Mg2YAg [F-43m], (110) surface, 7.4 Å film; HSE06 hybrid DFT; calculated electronic band gap: 0.00 eV
At2Sn [P63mc], freestanding sheet, 1L nanosheet; N12-SX; calculated electronic band gap: 2.15 eV